Computed values

Calculations on one cesium atom on free-standing monolayer 1H-WSe2 with a vacancy of one tungsten and three of its selenium neighbours (cut from the upper face) (adatom binding site reached from the lower side) with r2SCAN+rVV10 yield a QTAIM charge of Cs of 0.86 e, a Hirshfeld spin moment of Cs of 0.00 μB, a net magnetic moment (spin) of 1 μB, a shortest Cs-Se distance of 3.68 angstrom and a shortest Cs-W distance of 4.08 angstrom. Calculations on perovskite BaTiO3 with 1 La for Ba and 1 Na for Ba in 8 formula units (lowest arrangement found, stress-free, space group Cm) with r2SCAN+rVV10 (remark: not checked against measurements) yield an average length of the bonds to titanium of 1.955 angstrom, a minimum bond length around Ti of 1.856 angstrom, an effective number of neighbours coordinating titanium of 5.4, a largest Ti displacement magnitude u_max from ideal positions of 0.19 angstrom and a largest O displacement magnitude u_max from ideal positions of 0.12 angstrom. Calculations on the band of the symmetric In-O stretch of OH bonded to In and Zr (mixed with the Zr-O stretch of OH bonded to In and Zr; antisymmetric Zn-O stretch of O bonded to two Zn and Zr; one mode per cell) at the reacting site after the step O-ZrCl3* + H2O → O-ZrCl2(OH)* + HCl (earlier: ZrCl4 binds at O-H and loses Cl as HCl) on amorphous InGaZnO4 surface carrying 6.9 × 10¹⁴ OH/cm² (supercell cross-section 1.2 nm²) with rev-vdW-DF2 (remark: such values missed their lab check in r2SCAN+rVV10; one small patch, and a learned potential made the glass; other bonds also changed, which the equation doesn't show; the product may have lower forms; less sure, as it couples to atoms that were held) yield a harmonic frequency ω of 433 cm⁻¹. Calculations on the reaction O-H* + O-SnCl3* → (O)2SnCl2* + HCl (later ligand exchange; following O-H* + SnCl4 → O-SnCl3* + HCl; the grafted Sn is bonded to one O and one OH of the surface) on hydroxylated rutile SnO2(110) with 4.7 terminal OH and 4.7 bridging OH per nm² (periodic surface cell, 1.29 nm²) with r2SCAN+rVV10 (remark: not checked against measurements; sensitive to the slab's thickness) yield an E_rxn to fully separated products of 1.31 eV, a reaction energy to the adsorbed products, before desorption of 0.81 eV and an E_des of the gaseous product of 0.50 eV. With DD-PBE0 on HSE06 geometries, we obtain for In on Ga's site next to Zn on Ga's site in wurtzite GaN (P63mc) (charge 0, spin 1/2, about Cs symmetry, nucleus: N with 2 Ga at 1.91 Å, 1 Zn at 1.98 Å and 1 In at 2.12 Å, 3.16 Å from the atom with the most spin) a ¹⁴N isotropic hyperfine coupling constant of 7.23 MHz, a ¹⁴N dipolar HFCC A_dip (A∥ = A_iso + 2A_dip) of 7.49 MHz, a ¹⁴N NQCC of 1.10 MHz and a ∫(ρ↑ − ρ↓) dV over the atom's Voronoi cell of 0.147 electrons. With transition-state theory with Eckart tunneling on ωB97M-V//ωB97X-D3(BJ), we obtain for the protonolysis reaction Rh(NH2)F5(g) + NH3(g) → Rh(NH2)2F4(g) + HF(g) (remark: this method missed its lab check on rates; spin-contaminated; needs a change of spin, so may be far slower; another path, which needs no crossing of spins, may set the rate; overstated, as the saddle lies below the reactants) a log10 of the reaction efficiency per collision at 100 °C in the high-pressure limit, quartet path of -0.1, a log10 of the reaction efficiency per collision at 200 °C in the high-pressure limit, quartet path of -0.3, a log10 of the reaction efficiency per collision at 300 °C in the high-pressure limit, quartet path of -0.7 and a log10 of the reaction efficiency per collision at 400 °C in the high-pressure limit, quartet path of -0.9. Calculations on the reaction O-H* + TiCl4 → O-TiCl3* + HCl (first ligand exchange) on OH/H-terminated Si0.5Ge0.5(100), OH on the dimer Si and H on the dimer Ge, alternating sides along the row (periodic surface cell, 1.22 nm²) with r2SCAN+rVV10 (remark: this method missed its lab check on barriers; one random arrangement of the alloy) yield a transition-state energy relative to the adsorbed state of 0.58 eV, an energy of the transition state above the separated reactants of -0.28 eV, a reverse barrier height with respect to the products in their adsorbed state of 0.36 eV and an E_a,overall incl. desorption (largest energy increase from any state to a later one) of 0.58 eV. Calculations on an O atom (bonded to 2 Ga and 1 Zn at 1.81 to 2.01 Å) in a-GaZnO (Ga:Zn = 2:1) (pristine structure from quench run 5) with r2SCAN with semicore states (remark: such values missed their lab check; a learned potential made the glass) yield a ¹⁷O quadrupole coupling constant (C_Q) of 5.40 MHz. Calculations on the reaction Y-O-H* + GaMe3 → Y-O-GaMe2* + CH4 (next cycle's ligand exchange; following O-H* + YCp3 → O-Y(C5H5)2* + CpH and then O-Y(C5H5)2* + H2O → O-Y(C5H5)(OH)* + CpH and then O-Y(C5H5)(OH)* + H2O → O-Y(OH)2* + CpH; the grafted Y is bonded to three O and one OH of the surface) on α-cristobalite SiO2(101) surface with 4.9 single silanol groups/nm² (slab area 1.63 nm² per cell) with HSE06-D3(BJ)//r2SCAN+rVV10 (remark: a surface group had already gained or lost an atom, unlike in the equation; the starting fragment isn't quite the equation's) yield an E_LUMO of the reacted slab vs. vacuum (any gas-phase product removed) of -1.43 eV. With DD-PBE0 on HSE06 geometries, we obtain for a defect pair of Se replacing As and a Ga vacancy (Se_As–V_Ga) in zinc blende gallium monoarsenide (#216) (charge -1, spin 1/2, about Cs symmetry, nucleus: As with 3 Ga at 2.43 to 2.47 Å, with the most spin, mean of 2 alike) (remark: probably depends on the cell's size) an arsenic-75 quadrupolar coupling constant C_Q of 38.2 MHz and a ∫(ρ↑ − ρ↓) dV over the atom's Voronoi cell of 0.226 electrons. Calculations on the aqueous oxidation of the Ge-Ge bond of Ge(OGeH3)2(GeH3)-GeH3 (a cluster model of germanium under its native oxide) by H2O2 (3 additional explicit water molecules, 1 M etchant, stepwise oxidation) with ωB97M-V/C-PCM//B3LYP-D4 (remark: this method missed its lab check; ωB97M-V's barriers for Ge and SiGe are far above those from measured etch rates) yield a ΔG‡ at 25 °C (maximum rise in G from the reactants or any prior minimum) of 127.9 kJ mol⁻¹ and a base-10 logarithm of the per-bond Eyring rate in s⁻¹ at 25 °C and an etchant concentration of 1 mol L⁻¹ of -9.6. With HSE06 ΔSCF on r2SCAN+rVV10 geometries, we obtain for an O atom (in CHO2; bonded to C; accepting an H bond from O) of reacted HCOOH (split into CHO2 (on La) and H (on O)) on hydroxylated hexagonal La2O3(0001) with a surface OH concentration of 10.0 × 10¹⁴ cm⁻² (0.83 nm⁻² coverage) (remark: not checked against measurements; one of several forms of this termination; the surface is metastable, as it has a lower form; other products may be lower; a little less sure, as it converged slowly) an O 1s core-electron binding energy shift (ΔCEBE) relative to O bound to C in an isolated HCOOH molecule of -3.80 eV. With RPBE//rev-vdW-DF2, we obtain for SiH3N(CH3)2(ads) on (Co,Si)-terminated CoSi(100) with Cl preadsorbed at 8.5 nm⁻² (cell cross-section 1.17 nm^2) (remark: the same calculation in rev-vdW-DF2 missed its lab check on clean surfaces; the surface itself rearranges; an adsorbed state may be short-lived; it may split as it lands; it binds differently on the clean surface) a shift in adsorption energy vs. the clean surface (positive if weaker) of 0.99 eV. Calculations on a Si atom (in C8H21N2Si; bonded to 2 H and 2 N, and to 2 W of the surface) of reacted SiH2(NEt2)2 (split into C8H21N2Si (on W) and H (on W)) on adsorbate-free W (110) facet (0.67 nm⁻² coverage) with RPBE ΔSCF on r2SCAN+rVV10 geometries (remark: not checked against measurements; other products may be lower) yield a core-level Si 2p3/2 binding-energy shift (relative to Si bonded to 2 H and 2 N in gaseous SiH2(NEt2)2, after adding the adsorbate-free surface's work function) of -0.66 eV. With LAK on r2SCAN geometries, we obtain for an O atom (bonded to 1 In, 1 Ga and 2 Zn; 3.26 Å from the defect) at an O vacancy (charge 0; the missing O was bonded to 4 Zn; nearest metals Zn at 1.6 Å, Zn at 1.7 Å, Zn at 1.8 Å, Zn at 1.8 Å and Ga at 3.5 Å) in amorphous In-Ga-Zn oxide (In:Ga:Zn = 1:1:4) (remark: such values missed their lab check; a learned potential made the glass; the sign means little, as η is near 1) a ¹⁷O quadrupole coupling constant (C_Q) of -1.49 MHz. With DD-PBE0 on HSE06 geometries, we obtain for a defect pair of La replacing Zr and Sc replacing Hf (La_Zr–Sc_Hf) in hafnium zirconate (#7) (polar orthorhombic, layer-by-layer Hf/Zr ordering on (001), defect charge -1, total spin 1/2, defect point group ≈ C1) (remark: this charge is never the stable one) a total hafnium spin population of 0.01 electrons, a total lanthanum spin population of 0.03 electrons, a total oxygen spin population of 0.99 electrons, a total scandium spin population of -0.01 electrons and a total zirconium spin population of -0.02 electrons.